hexagonal Pr₃NbO₄I₆ (P6₃/m) was studied in r²SCAN+rVV10 (remark: 4f moments left out), where its total magnetic moment per atom equals 0.00 μ_B/atom. A C interstitial (Cᵢ) in trigonal MgZn₄Te₅ (P3m1) was studied in r²SCAN+rVV10 (remark: with the framework broken), where its binding energy Eb of one inserted C atom equals -4.64 eV.